Computed values

Compound & Space group & Method & Remark & Result \\
\hline
antiperovskite Sc3InN & Pm-3m & DFT (r2SCAN) & without LO-TO splitting & highest Γ-point phonon frequency 476 1/cm \\
W3NbRh2 & Fmm2 & hybrid DFT (HSE06) & - & V/N 15.8 Å^3/atom \\